First-principles data

Q: What does PBEsol give for Pt2AgCu5 (I4/mmm)?
A: The elastic constant C33 is 212.1 GPa, the elastic constant C44 is 93.36 GPa, the Poisson's ratio νH in the Hill approximation is 0.358, the polycrystalline P-wave velocity is 4.534 km s⁻¹, the isotropic aggregate VS is 2.130 km s⁻¹ and the Debye temperature from elastic constants is 303.5 K.